Computed values

[r2SCAN+U] CuGa3O6 (Cm), (010) surface: surface energy = 1.7 J/m²
[r2SCAN+rVV10] Ac₂PtN₃ (Immm, orthorhombic): volume = 17 Å³ per atom
[r2SCAN meta-GGA] BaNd₄Os₅Si₁₅ (I4, tetragonal) (remark: 4f moments left out): net moment = 0.0 μB per atom
[r2SCAN+rVV10] Cs3Ga7Ge6As4 (F-43m): volume = 24 Å³ per atom
[HSEsol] K₂Gd₂Y₂O₃NI₅ (C2/m, monoclinic): volume = 26 Å³ per atom
[r2SCAN, with faces that a learned potential relaxed and DFT didn't] Cs₃V₁₃O₂₈F₁₂ (I-43m, cubic): formation energy of a 5 nm particle, from slabs that a learned potential relaxed and DFT didn't = -2.640 eV per atom
[derived from HSE06, and from the study of self-trapping (r2SCAN, with the carrier's self-interaction removed), with any spin-orbit correction] InAl2Cl7 (C2): theoretical band gap, with any spin-orbit shift, less the depth of the self-trapped hole's level = 2.52 eV
[r2SCAN meta-GGA] Pt₄Bi₃Sb₅ (P-1, triclinic): net moment = 0.0 μB per atom
[r2SCAN+rVV10] HgTa2S4 (P1): largest atomic moment = 0.29 μB, magnetisation = 0.00 T, size of the spin polarisation at Fermi level = 0.00 %, lead of parallel spins over the best other order = -10 meV per magnetic atom
[r2SCAN meta-GGA] PrLuO₃ (Pnma, orthorhombic) (remark: 4f moments left out): net moment = 0.0 μB per atom
[TASK] ordered Ga₀.₅Al₁.₅O₃ (Ia-3, cubic): theoretical excess of the least direct gap over the band gap in TASK = 0.16 eV
[r2SCAN meta-GGA] LiBTeO5 (P21/c): shear modulus = 87 GPa, Young's modulus = 215 GPa
[r2SCAN meta-GGA] ordered Li₂Hf₀.₇₅Ti₀.₂₅N₂ (P3m1, trigonal): energy of formation = -1.3 eV per atom
[r2SCAN meta-GGA] Ti3C2N (P-3m1): density = 5.05 g/cm³, energy above competing phases = 6 meV/atom, states at Fermi level = 0.22 per eV per atom
[r2SCAN meta-GGA] defect pyrochlore CsW₂O₆, (311) surface: surface energy = 0.7 J/m²
[HSE06 hybrid DFT] antimony(III) sulfide (Sb₂S₃) (R-3m, rhombohedral): theoretical band gap = 0.8 eV [measured: Sb2S3 (orthorhombic, Pnma): band gap = 1.72 eV (298 K, direct)]